Calculated properties

α-cristobalite SiO2(101) slab with a single-silanol surface coverage of 4.9 per nm², ordered monolayer of the aminosilane C15H35NSi (O-H* + R-SiMe2(NMe2) → O-SiMe2R* + HNMe2, R = undecyl), grafting density 2.45 molecules/nm², 2 per simulation cell | rev-vdW-DF2 (remark: this kind of calculation missed its lab check; such tilts were far too large) | average tail tilt angle from the surface normal: 61.5 °
clean Cu(111), ordered monolayer of the phosphonic acid C6H7O3P (R-PO(OH)2 → RPO3H* + ½ H2, R = phenyl), grafting density 5.21 molecules/nm², 2 per simulation cell | rev-vdW-DF2 (remark: this kind of calculation missed its lab check; such tilts were far too large) | average tail tilt angle from the surface normal: 14.5 °
Si(100)-(2×1), with one H on each dimer atom, ordered monolayer of the alkene C20H40 (Si-H* + R-CH=CH2 → Si-CH2CH2R*, R = octadecyl), 3.38 molecules per nm², 2 per cell | rev-vdW-DF2 (remark: this kind of calculation missed its lab check; such tilts were far too large) | average tail tilt angle from the surface normal: 56 °
unmodified TiN (100) surface, ordered monolayer of the thiol C11H24OS (R-SH → RS* + ½ H2, R = 11-hydroxyundecyl), grafting density 3.2 molecules/nm², 2 per simulation cell | rev-vdW-DF2 (remark: this kind of calculation missed its lab check; such tilts were far too large) | average tail tilt angle from the surface normal: 56.5 °
bare rutile TiO2(110), ordered monolayer of the thiol C8H18S (R-SH → RS* + H*, R = octyl, H* on a surface anion), grafting density 5.23 molecules/nm², 2 per simulation cell | rev-vdW-DF2 (remark: this kind of calculation missed its lab check; sensitive to the slab's thickness; such tilts were far too large; not every molecule is bonded to the surface; protons moved, so the layer isn't quite the equation's product) | average tail tilt angle from the surface normal: 26.5 °
clean W(110), ordered monolayer of the phosphonic acid C4H11O3P (R-PO(OH)2 → RPO3H* + ½ H2, R = butyl), grafting density 4.04 molecules/nm², 2 per simulation cell | rev-vdW-DF2 (remark: this kind of calculation missed its lab check; such tilts were far too large) | average tail tilt angle from the surface normal: 47.5 °
unmodified Cu2O (111) surface, ordered monolayer of the sulfonic acid C6H6O3S (R-SO3H → RSO3* + H*, R = phenyl, H* on a surface anion), grafting density 4.84 molecules/nm², 3 per simulation cell | rev-vdW-DF2 (remark: this kind of calculation missed its lab check; such tilts were far too large; a non-stoichiometric surface may be more stable; not every molecule is bonded to the surface; protons moved, so the layer isn't quite the equation's product; includes a rearrangement of the surface) | average tail tilt angle from the surface normal: 14 °
bare monoclinic WO3(001) substrate, ordered monolayer of the amine C8H19N (R-NH2 → RNH2*, R = octyl), grafting density 3.69 molecules/nm², 2 per simulation cell | rev-vdW-DF2 (remark: this kind of calculation missed its lab check; such tilts were far too large) | average tail tilt angle from the surface normal: 49 °
clean α-Al2O3(0001) surface, ordered monolayer of the thiol C11H22S (R-SH → RS* + H*, R = undec-10-enyl, H* on a surface anion), grafting density 3.41 molecules/nm², 2 per simulation cell | rev-vdW-DF2 (remark: this kind of calculation missed its lab check; such tilts were far too large) | average tail tilt angle from the surface normal: 52.5 °
clean Ru(0001), ordered monolayer of the phosphonic acid C4H11O3P (R-PO(OH)2 → RPO3H* + ½ H2, R = butyl), grafting density 4.54 molecules/nm², 2 per simulation cell | rev-vdW-DF2 (remark: this kind of calculation missed its lab check; such tilts were far too large) | average tail tilt angle from the surface normal: 44 °
clean Au(111), ordered monolayer of the phosphonic acid C18H39O3P (R-PO(OH)2 → RPO3H* + ½ H2, R = octadecyl), grafting density 3.92 molecules/nm², 2 per simulation cell | rev-vdW-DF2 (remark: this kind of calculation missed its lab check; such tilts were far too large; without the herringbone reconstruction) | average tail tilt angle from the surface normal: 48 °
bare monoclinic HfO2(-111) substrate, ordered monolayer of the phosphonic acid C6H7O3P (R-PO(OH)2 → RPO3H* + H*, R = phenyl, H* on a surface anion), grafting density 4.58 molecules/nm², 2 per simulation cell | rev-vdW-DF2 (remark: this kind of calculation missed its lab check; such tilts were far too large; a proton has passed between the heads, so the equation gives their average form) | average tail tilt angle from the surface normal: 27 °
bare Mo(110), ordered monolayer of the sulfonic acid C8H18O3S (R-SO3H → RSO3* + ½ H2, R = octyl), 4.09 molecules per nm², 2 per cell | rev-vdW-DF2 (remark: this kind of calculation missed its lab check; such tilts were far too large) | average tail tilt angle from the surface normal: 41.5 °
clean Co(0001), ordered monolayer of the phosphonic acid C6H7O3P (R-PO(OH)2 → RPO3* + H2, R = phenyl), grafting density 3.81 molecules/nm², 2 per simulation cell | rev-vdW-DF2 (remark: this kind of calculation missed its lab check; such tilts were far too large) | average tail tilt angle from the surface normal: 9 °
β-Si3N4(0001) surface with 6.0 OH/nm² and 6.0 NH/nm², ordered monolayer of the silanetriol C11H26O3Si (O-H* + R-Si(OH)3 → O-Si(OH)2R* + H2O, R = undecyl), grafting density 4 molecules/nm², 2 per simulation cell | rev-vdW-DF2 (remark: this kind of calculation missed its lab check; such tilts were far too large; the silanes aren't cross-linked) | average tail tilt angle from the surface normal: 5 °
bare Ta(110), ordered monolayer of the phosphonic acid C18H39O3P (R-PO(OH)2 → RPO3H* + ½ H2, R = octadecyl), 3.72 molecules per nm², 2 per cell | rev-vdW-DF2 (remark: this kind of calculation missed its lab check; such tilts were far too large) | average tail tilt angle from the surface normal: 49.5 °
bare Ir(111), ordered monolayer of the phosphonic acid C8H19O3P (R-PO(OH)2 → RPO3H* + ½ H2, R = octyl), 4.49 molecules per nm², 2 per cell | rev-vdW-DF2 (remark: this kind of calculation missed its lab check; such tilts were far too large) | average tail tilt angle from the surface normal: 33 °
H-terminated Ge(100)-(2×1) (one H per dimer atom), ordered monolayer of the alkyne C12H5F17 (Ge-H* + R-C≡CH → Ge-CH=CHR*, R = 1H,1H,2H,2H-perfluorodecyl), grafting density 3.13 molecules/nm², 2 per simulation cell | rev-vdW-DF2 (remark: this kind of calculation missed its lab check; such tilts were far too large) | average tail tilt angle from the surface normal: 42.5 °